[HSE06 on r2SCAN geometries] InGaZnO4 (R3m) with S on 6.25% of the O sites (3.1×10²¹ cm⁻³), crystal with Ga and Zn in separate layers, periodic array of neutral dopants, site beside 1 Ga and 3 Zn, at the undoped r2SCAN lattice, site symmetry 3m, no spin-orbit coupling (remark: not checked against measurements; another form is close in energy, and other methods may prefer it): mean energy of the S p level in the valence band (above the valence band edge) = -0.39 eV, bottom of the S p level in the valence band (above the valence band edge) = -0.75 eV, top of the S p level in the valence band (above the valence band edge) = 0.01 eV, filling of the S p level in the valence band = 100 %, share on S of the S p level in the valence band = 30 %